Calculated properties

formula & space group & system & method & remark & result \\
\hline
Ti3InN4 & Pm-3m & on the lattice of Zr3InN4 & SevenNet-l3i5 (machine-learned potential) & - & bulk elastic modulus 111 GPa \\
tetragonal SrFeCO₂ & P4/mmm, No. 123 & - & r2SCAN+rVV10 & doubtful: it includes the strain energy of another functional's geometry & E_form -1.0 eV per atom \\